Within r2SCAN+U+rVV10, Tl2Cu3Br8 (C2/m, No. 12) is found to have a states at the Fermi level of 0.34 per eV per atom. Within r2SCAN, Zr3Ru2RhGa3 (P-62m) is found to have a states at the Fermi level of 0.67 per eV per atom. PuCm2O6 (P-3m1, No. 164) was studied in r2SCAN+U, where its states at the Fermi level equals 0.30 per eV per atom. Within r2SCAN, Ca2ScGaO (P4/mmm, No. 123) is found to have a states at the Fermi level of 0.15 per eV per atom. Within r2SCAN, Ag2Au (Cmcm, No. 63) is found to have a states at the Fermi level of 0.27 per eV per atom. Within r2SCAN, Na2PaTi2S6 (C2/m, No. 12) is found to have a states at the Fermi level of 0.22 per eV per atom. Ag3Au12Al (P4/mmm, No. 123) was studied in r2SCAN, where its states at the Fermi level equals 0.29 per eV per atom. Within r2SCAN+rVV10, Ge2SbSe3 (P2_1/m, No. 11) is found to have a states at the Fermi level of 0.22 per eV per atom. Within r2SCAN, CuNiSe3 (C2/m) is found to have a states at the Fermi level of 0.34 per eV per atom. Na3Cd2PtO6 (C2/m, No. 12) was studied in r2SCAN, where its states at the Fermi level equals 0.38 per eV per atom. Within r2SCAN, MnIrGe2 (C2/m, No. 12) is found to have a states at the Fermi level of 0.39 per eV per atom. Within r2SCAN, Mg2CoSn2 (P21/m) is found to have a states at the Fermi level of 0.43 per eV per atom. PbLa3I3 (I4_132, No. 214) was studied in r2SCAN+rVV10, where its states at the Fermi level equals 0.45 per eV per atom. KCu4S3 (P4/mmm, No. 123) was studied in r2SCAN, where its states at the Fermi level equals 0.42 per eV per atom. Within r2SCAN, TaNb2Ge (I-4, No. 82) is found to have a states at the Fermi level of 0.65 per eV per atom. Nb2PtAl (P4/mmm, No. 123) was studied in r2SCAN, where its states at the Fermi level equals 0.67 per eV per atom.